compound; symmetry; case; method; remark; total magnetization of the cell [μ_B]; largest on-site spin moment [μ_B]
AgCr2O8Sc; I-4m2; neutral Cr-site vacancy (site 1 of 2), supercell size: 36 atoms; DFT-LDA; doubtful: the run may have ended in a false, metastable or unconverged electronic or spin state; 0.000; 0.000
HfGeO4; P4/nbm; neutral Ge vacancy, 48-atom cell; optB88-vdW; -; 4; 0.747
KMg4Sb3; P4/mmm; Ag substituting for Mg, 1 in 16; DFT-LDA; doubtful; 0.152; 0.055
α-GeO8P2Sr; -; neutral H interstitial, supercell size: 48 atoms; DFT-LDA; -; 1.001; 0.381